compound & symmetry & system & theory & result \\
\hline
monoclinic Ca₂HfSb₄Zr & P2/m, no. 10 & substitutional Se impurity at the Sb site (Se_Sb) (next to 3 Ca, 1 Hf and 2 Zr), 1 of 16 replaced & PBEsol & substitution energy -1.4 eV \\
monoclinic Ag₄In₅ & C2/m, no. 12 & - & PBEsol & lattice constant a 10.58 Å; b 3.283 Å; c-axis lattice parameter 11.71 Å \\